Calculated properties

When sulfur at the fluorine position in SrY2F8 (P4/mmm, no. 123) (1 in 24) is calculated with r2SCAN, the M_tot per cell is 1 μB and the maximum site-projected spin moment is 0.781 μB.
We ran HSE06 on a (001) slab of GdRu2B2 (Fddd, no. 70) (9.7 Å film) and found that its computed E_g is 0.0 eV.
We ran OFR2 on BaRhCu2 (R3m, no. 160) and found that its DOS near E_F (about ±0.2 eV) is 0.496 states/eV per atom and its average v_F is 5.134 10⁵ m/s.
When neutral arsenic on the antimony site in a sheet of SbAsO3 (30-atom cell, from the pure elements) is calculated with PBEsol, the energy of formation is 0.3 eV.